Calculated properties

compound  theory  remark  reaction threshold energy from thermochemistry at 0 K [eV]
dissociative electron ionisation of isolated Ga(NH2)3 (products: Ga(NH2)2, NH2⁺, 2 e⁻)  B2GP-PLYP-D3(BJ)//ωB97X-D3(BJ)  not checked against measurements  14.89